Computed values

At the r2SCAN + a Boltzmann size-effect model level, TiB (titanium monoboride) (space group Pnma) ((111) surface orientation, [01$\bar{1}$] transport direction, no grain boundaries, purely diffuse surface scattering) (remark: not checked against measurements; its bulk resistivity comes from a calculation that missed its lab check) shows a square-wire resistivity at 295 K (5 nm wide) of 42.8 μΩ cm, a square-wire resistivity at 295 K (10 nm wide) of 30.2 μΩ cm and a square-wire resistivity at 295 K (20 nm wide) of 23.9 μΩ cm.
According to r2SCAN + a Boltzmann size-effect model, B19 AuCd ((001) surface orientation, [010] transport direction, no grain boundaries, purely diffuse surface scattering) (remark: not checked against measurements; its bulk resistivity comes from a calculation that missed its lab check) has a square-wire resistivity at 295 K (5 nm wide) of 26.0 μΩ cm, a square-wire resistivity at 295 K (10 nm wide) of 17.1 μΩ cm and a square-wire resistivity at 295 K (20 nm wide) of 12.5 μΩ cm.
At the r2SCAN + a Boltzmann size-effect model level, Ni$_{5}$Al$_{3}$ (space group Cmmm) ((111)-oriented top face, current direction [1$\bar{1}$0], single-crystalline, specularity p = 0, a axis shorter than b) (remark: not checked against measurements; its bulk resistivity comes from a calculation that missed its lab check) shows a square-wire resistivity at 295 K (5 nm wide) of 44.2 μΩ cm, a square-wire resistivity at 295 K (10 nm wide) of 29.5 μΩ cm and a square-wire resistivity at 295 K (20 nm wide) of 22.1 μΩ cm.
At the r2SCAN + a Boltzmann size-effect model level, AlB2-type vanadium diboride (J ⟂ [$\bar{1}$2$\bar{1}$0] within the (10$\bar{1}$1) surface plane, single crystal, Fuchs-Sondheimer-type diffuse surfaces with p = 0) (remark: not checked against measurements; its bulk resistivity comes from a calculation that missed its lab check) shows a square-wire resistivity at 295 K (5 nm wide) of 19.7 μΩ cm, a square-wire resistivity at 295 K (10 nm wide) of 13.5 μΩ cm and a square-wire resistivity at 295 K (20 nm wide) of 10.3 μΩ cm.
According to r2SCAN + a Boltzmann size-effect model, epsilon-Cu3Sn (space group Pmmn) ((010) top surface, current along [100], single crystal with fully diffuse surfaces, with the a axis shorter than b) (remark: not checked against measurements; its bulk resistivity comes from a calculation that missed its lab check) has a square-wire resistivity at 295 K (5 nm wide) of 22.9 μΩ cm, a square-wire resistivity at 295 K (10 nm wide) of 14.1 μΩ cm and a square-wire resistivity at 295 K (20 nm wide) of 9.58 μΩ cm.
At the r2SCAN + a Boltzmann size-effect model level, B2 ScAg (space group Pm-3m) ((111) top surface, current along [10-1], single crystal with fully diffuse surfaces) (remark: not checked against measurements; its bulk resistivity comes from a calculation that missed its lab check) shows a square-wire resistivity at 295 K (5 nm wide) of 40.5 μΩ cm, a square-wire resistivity at 295 K (10 nm wide) of 29.3 μΩ cm and a square-wire resistivity at 295 K (20 nm wide) of 23.9 μΩ cm.
At the r2SCAN + a Boltzmann size-effect model level, SrAg$_{5}$ (space group P6/mmm) (J ⟂ [0001] within the (11$\bar{2}$0) surface plane, single crystal, Fuchs-Sondheimer-type diffuse surfaces with p = 0) (remark: not checked against measurements; its bulk resistivity comes from a calculation that missed its lab check) shows a square-wire resistivity at 295 K (5 nm wide) of 41.2 μΩ cm, a square-wire resistivity at 295 K (10 nm wide) of 25.8 μΩ cm and a square-wire resistivity at 295 K (20 nm wide) of 17.7 μΩ cm.
According to r2SCAN + SOC + a Boltzmann size-effect model, Pt$_{2}$CuIn (space group P4/mmm) (grain-boundary-free, perfectly rough surfaces (p = 0), orientationally averaged) (remark: not checked against measurements; its bulk resistivity comes from a calculation that missed its lab check) has a square-wire resistivity at 295 K (5 nm wide) of 42.0 μΩ cm, a square-wire resistivity at 295 K (10 nm wide) of 25.5 μΩ cm, a square-wire resistivity at 295 K (20 nm wide) of 17.0 μΩ cm and a square-wire resistivity at 295 K (50 nm wide) of 11.8 μΩ cm.